Computed values

* C6H8N2 [P21/c], at 6 GPa: rVV10 lowest zone-center optical phonon frequency (negative if imaginary) 102.5 cm⁻¹
* Ti3Nb2V2N7 [#160], +1.5% biaxial strain in the (0001) plane: DFT-PBEsol (remark: doubtful) energy difference ΔE with respect to the unstrained lattice 6.197 meV per atom
* La3Si4Sn2 [#12]: DFT (r2SCAN) density of states within about 0.2 eV of the Fermi energy 0.528 states/eV per atom
* C12H8AgN5O3 [#5], at 4 GPa: TASK me* 1.95 m₀
* Zr4P3O [#65], +3.6% shear strain between [001] and [010]: MS-PBEl density of states within about 0.2 eV of the Fermi energy 0.518 states/eV per atom, energy difference ΔE with respect to the unstrained lattice 3.341 meV per atom, shear stress 1.748 GPa
* HfPd7 [#225], at 3 GPa: GFN1-xTB (tight binding) average volume per atom 16.4 Å^3/atom
* NiRu7 [P-6m2]: SCAN density of states within about 0.2 eV of the Fermi energy 1.057 states/eV per atom
* SnZn5Se5Te [#156]: DFT (r2SCAN) average volume per atom 25.9 Å^3/atom
* Zr2CoZn [#123]: DFT-PBEsol (remark: not the ground state; doubtful) lowest zone-center optical phonon frequency (negative if imaginary) 107.6 cm⁻¹
* ordered Hf0.5Ti0.5GeO4 [#82], +1.6% biaxial strain in the (001) plane, other dimensions held: DFT (r2SCAN) mean nearest-neighbour distance 1.841 angstrom, smallest first-neighbour distance of hafnium 2.112 angstrom, longest Hf bond length in the first coordination shell 2.271 angstrom
* SiCoGe [#62], -2% uniaxial strain along [010]: N12 density of states within about 0.4 eV of the Fermi energy 0.553 states/eV per atom, energy difference ΔE with respect to the unstrained lattice 2.030 meV per atom, longitudinal stress in uniaxial tension (+) or compression (−) -1.877 GPa
* ZrPt5Ag2 [#139]: DFT-PBEsol enthalpy of formation -0.51 eV per atom